First-principles data

Crystal  Space group  Case  Functional  Remark  ²⁹Si a_iso [MHz]  Axial spin-dipolar term b of the ²⁹Si A-tensor (A∥ = a_iso + 2b) [MHz]
diamond cubic Si  Fd3̄m, cubic  Co-Ge pair (Coᵢ–Ge(Si)), charge +1, spin 1, about C2v symmetry, nucleus: Si with 4 Si at 2.36 to 2.39 Å and 1 Co at 2.73 Å, 2.73 Å from the atom with the most spin  PBEsol on HSE06 geometries  the isotropic part lacks core polarization  -6.22  1.13
4H-SiC  P63mc  Ti on Si's site next to a vacancy of Si, 4H polytype, charge -2, spin 1, on the hexagonal site of Si and the quasi-cubic site of Si, about Cs symmetry, nucleus: Si with 4 C at 1.83 to 1.91 Å, 1.83 Å from the atom with the most spin, mean of 2 alike, the highest in isotropic coupling's size of 3 such  DD-PBE0 on HSE06 geometries  the isotropic part lacks core polarization  11.8  0.09